{"formula": "Cu5Pt4(0 0 1)", "sg": "I4/mmm, #139", "case": "film 7.6 angstroms in thickness", "xc": "WC", "remark": "doubtful: it includes the strain energy of another functional's geometry", "surface energy γ [J/m^2]": 2.3}
{"formula": "AuRh2La2(1 1 0)", "sg": "Cmmm, #65", "case": "film 11.4 angstroms in thickness", "xc": "DFT (r2SCAN)", "vacuum work function [eV]": 2.6}
{"formula": "Cs3Ho2YSe6", "sg": "C2/m, #12", "xc": "PET-OMat-S+D3(BJ) (machine-learned potential)", "remark": "not the ground state", "compression modulus [GPa]": 38}
{"formula": "Pd2Te3(11-20)", "sg": "R-3m, #166", "case": "film 8.2 angstroms in thickness", "xc": "DFT-PBEsol", "surface energy γ [J/m^2]": 0.7}
{"formula": "Zn6AuPd2(10-10)", "sg": "P-62m, #189", "case": "film 6.4 angstroms in thickness", "xc": "DFT-PBEsol", "vacuum work function [eV]": 4.6}
{"formula": "Pt3Ca2Sb", "sg": "R-3m, #166", "case": "neutral Ca_{Sb} defect, 24-atom cell, μi = μi(pure element)", "xc": "hybrid DFT (HSE06)", "remark": "doubtful: it includes the strain energy of another functional's geometry", "formation energy [eV]": 1.7}
{"formula": "AuBi2Sb", "sg": "R-3m", "case": "(11-20) surface, 10.7 Å film", "xc": "r²SCAN+SOC", "remark": "doubtful: it includes the strain energy of another functional's geometry", "surface energy γ [J/m^2]": 0.4}
{"formula": "PdAsS(0 0 1)", "sg": "P213, #198", "case": "film 11.8 angstroms in thickness", "xc": "WC", "ionization energy [eV]": 5.1}